First-principles data

Crystal & Case & Functional & Remark & Result \\
\hline
the reaction BCl3* → BCl2* + Cl* on Rh(111) & - & r²SCAN+rVV10//rev-vdW-DF2 & not checked against measurements; the slab's lower magnetic state isn't used & reaction energy with each species adsorbed separately -0.89 eV \\
hydroxylated α-cristobalite SiO$_{2}$(101) with 4.9 single silanols per nm² & etch step (*NH)(*O)2SiF + H(g) → (*O)2SiHF + *NH• (H• breaking the Si-N back bond, from the Si side; NH in place of one of the site's O neighbours), 1.63 nm² cell & ωB97M-V//r²SCAN+rVV10 with a CCSD(T) cluster correction & not checked against measurements; the product is barely a minimum & reaction energy relative to the separated reactants 1.71 eV \\
surface reaction AlH(ads) → Al(ads) + H(ads) on Mo(110) & - & r²SCAN+rVV10//rev-vdW-DF2 & this method puts whole depositions too far uphill & reaction energy with each species adsorbed separately -0.43 eV \\
bare W(110) & reaction MoCl5 → MoCl4* + Cl* at a full inhibitor layer of 1,3-dimethylimidazol-2-ylidene (bound by IMe → C5H7N2* + ½ H2; 3.4 per nm²), less one molecule per cell,, 1.48 nm² cell & optB88-vdW//r²SCAN+rVV10 & not checked against measurements & energy change of reaction from isolated reactants to adsorbed products -5.07 eV \\